First-principles data

With RPBE//rev-vdW-DF2, we obtain for the COOH adsorbate on the Rh(111) slab with a pre-existing adlayer of 1.9 Cp rings/nm² (supercell area of 1.57 nm²) (remark: the same calculation in rev-vdW-DF2 missed its lab check on clean surfaces; the clean surface's cell may differ in width) a change in E<sub>ads</sub> with respect to the pristine surface (positive = less strongly bound) of 0.18 eV.